DFT results

| Compound | Space group | Case | Functional | Result |
|---|---|---|---|---|
| HgW3V2 | P4/nmm | - | r2SCAN meta-GGA | incompressibility 175 GPa |
| rock-salt LaO | Fm-3m | - | r2SCAN meta-GGA | crystal density 7.54 g/cc; E_coh 6.44 eV atom⁻¹; DOS(EF) 0.52 per eV per atom |
| AlIrSi | Amm2 | - | r2SCAN meta-GGA | crystal density 9.46 g/cc; decomposition energy (negative if stable) 79 meV per atom; E_coh 5.78 eV atom⁻¹; DOS(EF) 0.26 per eV per atom |
| Ti5Si3 | P63/mcm | (0001) surface | r2SCAN meta-GGA | r2SCAN E_ads(H2O, molecular) -0.99 eV |